Calculated properties

the gas-phase protolysis TiF4 + PH3 → Ti(PH2)F3 + HF was studied in transition-state theory with Eckart tunneling on r²SCAN-D4//ωB97X-D3(BJ) (remark: the same calculation in ωB97M-V missed its lab check on rates), where its base-10 logarithm of the limiting high-pressure rate constant k∞ in cm³ molecule⁻¹ s⁻¹ at 100 °C equals -33.2, its base-10 logarithm of the limiting high-pressure rate constant k∞ in cm³ molecule⁻¹ s⁻¹ at 200 °C equals -28.9, its base-10 logarithm of the limiting high-pressure rate constant k∞ in cm³ molecule⁻¹ s⁻¹ at 300 °C equals -26.0 and its base-10 logarithm of the limiting high-pressure rate constant k∞ in cm³ molecule⁻¹ s⁻¹ at 400 °C equals -24.0.

Within HSE06 (partly with r²SCAN force constants) + T-matrix and Boltzmann transport, the H_i defect in cubic AlP (defects of charge -1, ignoring scattering from mobile carriers) (remark: the same calculation in r2SCAN missed its lab check on dopants that give free carriers; the defect's scattering is probably a little low; rough, as an atom is too loosely held to be harmonic) is found to have a defect concentration nd that lowers κL by 10% at 300 K of 2.7e+18 per cm³ and a defect concentration nd that lowers κL by 50% at 300 K of 6.6e+19 per cm³.

the gas-phase ligand exchange CuCl + GeH4 → CuH + GeH3Cl was studied in ωB97X-D3(BJ), where its r_Cu–H (new bond in product 1) equals 1.49 Å, its Mayer bond order (MBO) of the newly formed Cu–H bond in the first product equals 1.02, its Hirshfeld charge of Cu in the first product equals 0.20 e, its new Ge–Cl bond length in the second product equals 2.15 Å, its second-product Mayer bond order for the newly created Ge–Cl bond equals 1.01 and its Hirshfeld charge on Ge in the second product equals 0.33 e.

the gas-phase protolysis MoH2(EtCp)2 + HCl → MoH2(EtCp)Cl + EtCpH (EtCpH: 1-ethylcyclopentadiene) was studied in ωB97M-V//ωB97X-D3(BJ), where its quantum tunnelling correction factor at 100 °C from the Eckart model for the highest transition state equals 1, its quantum tunnelling correction factor at 200 °C from the Eckart model for the highest transition state equals 1, its quantum tunnelling correction factor at 300 °C from the Eckart model for the highest transition state equals 1 and its quantum tunnelling correction factor at 400 °C from the Eckart model for the highest transition state equals 1.

An H atom (of a hydroxyl; nearest O at 1.043 and 1.44 Å; its O has Ga at 1.88 Å (which has 4 O), Ga at 1.89 Å (5 O)) at interstitial H (charge +1; as a hydroxyl; nearest metals Ga at 2.3 Å, Ga at 2.6 Å, Ga at 2.8 Å, Ga at 2.8 Å and Ga at 2.8 Å) in non-crystalline In-Ga oxide of metal composition In:Ga = 1:5 was studied in LAK on r²SCAN geometries (remark: such values missed their lab check, which had only other elements; a learned potential made the glass), where its quadrupolar coupling C_Q(²H) equals 0.113 MHz and its asymmetry parameter of the nuclear quadrupole interaction equals 0.10.

gaseous SiMe2F(NHSiMe3) (name: fluorodimethyl(trimethylsilylamino)silane) was studied in binary-encounter-Bethe (BEB) theory on G0W0 levels//ωB97X-D3(BJ) (remark: not checked against measurements), where its electron energy at the peak of the ionisation cross section equals 74 eV.

Within DD-PBE0 on HSE06 geometries, H_i-Be_Al in 2H-AlN (charge -1, spin 1/2, about Cs symmetry, nucleus: Al with 4 N at 1.87 to 1.90 Å, 4.0 Å from the atom with the most spin) (remark: this charge is never the stable one; the isotropic part lacks core polarization) is found to have a ²⁷Al isotropic hyperfine coupling constant of 24.0 MHz and a ²⁷Al dipolar hyperfine coupling b (A∥ = a_iso + 2b) of 2.35 MHz.

Within DFT-r2SCAN, an In atom (bonded to 6 O at 2.05 to 2.28 Å) in non-crystalline In-Zn oxide of metal composition In:Zn = 2:1 (pristine structure from quench run 6) (remark: such values missed their lab check, which had only other elements; a learned potential made the glass) is found to have a ¹¹⁵In quadrupole coupling C_Q (eQV_zz/h) of -247 MHz and an asymmetry parameter of the nuclear quadrupole interaction of 0.73.

Within ωB97X-D3(BJ), gaseous ScCpCl2 is found to have a permanent dipole moment of 3.91 D.

The Tc_Si defect in β-Si3N4 (P6_3/m) (net spin moment: 2 μB for charge +1, 1 μB for charge 0) was studied in HISS + one-dimensional multiphonon theory with HSE06 coupling (remark: such values missed their lab check badly, and real capture can be far faster), where its hole capture cross section by direct multiphonon emission at 300 K for the defect in charge state 0 equals 3.2e-20 cm².

Within r²SCAN+rVV10 on rescaled rev-vdW-DF2 geometries, an interstitial S atom beneath the ScSi(010) surface with Sc termination (axes c < a < b, 1.7×10¹⁴ S atoms/cm², most stable site 2.15–4.3 Å deep) (remark: the same calculation in rev-vdW-DF2 missed its lab check on pure metals; metastable, as a structure with a displaced host atom lies over 1 eV lower) is found to have an energy of absorption of sulfur with respect to gaseous H2S minus H2 (negative when exothermic) of 0.50 eV and an E_rel with respect to S_ads of 2.79 eV.

an N dangling bond (backed by two Si and one Ga) near the interface of Si3N4 on the polar faces of Al0.25Ga0.75N (1.3 Å into the amorphous Si3N4 from interface 1, the metal face, (0001), of Al0.25Ga0.75N against Si3N4) was studied in HISS (remark: one site in one model; shallow levels aren't counted; the carrier is trapped on other atoms nearby), where its lowest-energy charge state with the Fermi level at the Al0.25Ga0.75N valence band edge equals 1 e and its equilibrium charge state with EF at the conduction band edge of Al0.25Ga0.75N equals -1 e.

Within LAK on r²SCAN geometries, an O atom (bonded to 2 Ga and 1 Zn; 3.24 Å from the defect) at an O vacancy with one H 2.8 Å away (charge -1; as H on metal; the missing O was bonded to 3 Ga; the metals nearest to the vacant site are Ga at 1.5 Å, Ga at 1.6 Å, Ga at 2.3 Å, Ga at 2.9 Å and Ga at 3.1 Å) in non-crystalline Ga-Zn oxide of metal composition Ga:Zn = 5:1 (remark: such values missed their lab check; a learned potential made the glass; metals trap two of the electrons) is found to have a C_Q (e²qQ/h) of ¹⁷O of 4.39 MHz.

GaMe3 adsorbed on bare tetragonal SrTiO3(001), TiO2-ended (associative (non-dissociative) adsorption at 0.83 nm⁻²) was studied in r²SCAN+rVV10 (remark: the real surface's reconstruction is left out), where its substrate deformation energy E_def,sub equals 0.37 eV, its adsorbate contribution to the deformation energy equals 0.76 eV, its interaction energy of the deformed adsorbate and surface equals -2.69 eV and its E_ads,nl (nonlocal dispersion part of the adsorption energy) equals -0.47 eV.

monoclinic ZrO2, space group P21/c, with Sc on 12.5% and Mo on 6.25% of cation sites (σ = 0, single SQS configuration, Zr26Sc4Mo2O64) was studied in r²SCAN+rVV10, where its orientationally averaged static dielectric constant, clamped cell equals 21.2, its smallest principal static relative permittivity, strain-clamped equals 16.9, its intermediate principal static dielectric constant (strain-clamped) equals 22.1 and its ε_max^S (static, largest principal value) equals 24.5.

Within RPBE, Ge at the (10-12)[1-210] symmetric tilt grain boundary of hcp Ru (0.69 nm² per solute atom) (remark: only its sign in r2SCAN was checked against measurements) is found to have a change in Griffith work of interfacial separation per solute atom (Rice-Wang, negative if embrittling), solute at the energetically preferred site on either fracture surface of -1.39 eV.

the aqueous cleavage of the Si-O bond of Si(CH3)3-OSiH3 (a cluster model of a low-k organosilicate) by HF with acetic acid (3 further explicit waters, etchant at 1 mol/L, its parts already together, direct path with no adduct) was studied in LC-ωPBE-D3(BJ)/SMD//B3LYP-D4 (remark: this method missed its lab check), where its ΔG of the reactant complex vs. separated reactants (25 °C) equals 20.1 kJ/mol.

Within DFT-r2SCAN, polar orthorhombic (Pca21) HfO2 with Y on 6.25% of the cation sites and compensating vacancies on 1.56% of the O sites ((111) film at 0% biaxial strain, one quasi-random Hf30Y2O63 cell, uniform polarization reversal with the polar and spacer layers swapping roles) (remark: the same calculation in r2SCAN+rVV10 missed its lab check; real films switch at far lower fields) is found to have a theoretical intrinsic coercivity from the steepest slope of the polarization-reversal path, forward of 14.6 MV/cm and an Ec,int from the path's maximum slope, backward direction of 11.7 MV/cm.

gaseous CH2Ph (name: benzyl radical) was studied in G0W0@ωB97X-D3(BJ)//ωB97X-D3(BJ) (remark: not checked against measurements), where its IE of occupied level 1, numbered from the top with degenerate levels merged equals 7.4 eV, its IE of occupied level 2, numbered from the top with degenerate levels merged equals 9.2 eV, its IE of occupied level 3, numbered from the top with degenerate levels merged equals 9.6 eV, its IE of occupied level 4, numbered from the top with degenerate levels merged equals 10.6 eV, its IE of occupied level 5, numbered from the top with degenerate levels merged equals 12.1 eV and its IE of occupied level 6, numbered from the top with degenerate levels merged equals 12.5 eV.

Within DD-r²SCAN, the O_As defect in cubic AlAs (net spin moment: 1 μB for charge 0, 0 μB for charge -1) (remark: one vibration describes it poorly; such values missed their lab check) is found to have a HR factor, q = 0, starting at the q = -1 geometry of 59, an effective vibrational quantum ħΩ at charge 0 along the generalized coordinate Q between charge states 0 and -1 of 16 meV, a HR factor, q = -1, starting at the q = 0 geometry of 30, an effective vibrational quantum ħΩ at charge -1 along the generalized coordinate Q between charge states 0 and -1 of 23 meV and a free-to-bound emission linewidth at 0 K (hole capture in charge state -1) of 0.25 eV.

Within r²SCAN ΔSCF on r²SCAN+rVV10 geometries, a C atom (in C4H10AlO; bonded to 3 H and C; one of 2 alike) of the adsorbed product of the step AlMe2(OiPr) → AlMe(OiPr)* + Me* on clean Al(111) (adsorbed at a surface density of 0.91 × 10¹⁴ per cm²) (remark: not checked against measurements; the product may have lower forms) is found to have an initial-state part of the C 1s shift (relative to C bonded to 3 H and C in gaseous AlMe2(OiPr), after adding the adsorbate-free surface's work function) of 0.95 eV.

Within DFT-PBEsol, the band of the rock of CH3 bonded to C (mixed with the C-C stretch of CH3 bonded to C; the 2nd highest in wavenumber of 3 such; one mode per cell) at the reacting site after the step O-H* + SiMe3(OEt) → O-SiMe2(OEt)* + CH4 on amorphous SiO2 with a surface OH density of 4.1 nm⁻² (1.5 nm² surface cell) (remark: such values missed their lab check in r2SCAN+rVV10; one small patch, and a learned potential made the glass; the product may have lower forms) is found to have a harmonic vibrational frequency of 1080 cm-1.

Within r²SCAN ΔSCF, Zn_In-Ti_In in bixbyite In2O3 (Ia-3) (charge 0, on the In site with 6 O at 2.18 Å and the In site with 6 O at 2.13 to 2.23 Å, atom: Ti with 6 O at 1.86 to 2.14 Å, part of the defect) (remark: such values missed their lab check, which had only other elements) is found to have a Ti 2p core-level shift with respect to Ti_In in the +1 charge state of -0.46 eV, an initial-state term of ΔEB(Ti 2p) (reference: Ti on the In site, defect charge +1) of -0.51 eV and a Ti 2p XPS shift due to final-state effects (referenced to titanium substituting for indium in the +1 charge state) of 0.05 eV.

Ru(Me-amd)2(CO)2 adsorbed on Al-terminated RuAl(100) precovered with 1.9 Me-amd per nm² (1.61 nm² cell, Me-amd: N,N'-dimethylacetamidinate) was studied in RPBE//rev-vdW-DF2 (remark: the same calculation in rev-vdW-DF2 missed its lab check on clean surfaces), where its adsorption energy E_ads (negative = bound) equals 1.49 eV and its adsorption energy penalty vs. the clean surface (positive = weaker binding) equals 1.56 eV.